DFT results

When gaseous P(NHMe)3 (name: tris(methylamino)phosphine) is calculated with ωB97M-V//ωB97X-D3(BJ), the N 2p share of the orbital emptied by vertical ionization is 46 %, the P 3p share of the orbital emptied by vertical ionization is 29 %, the P 3s share of the orbital emptied by vertical ionization is 11 %, the H 1s share of the orbital emptied by vertical ionization is 6 % and the root-mean-square radius of the orbital emptied by vertical ionization is 1.8 Å.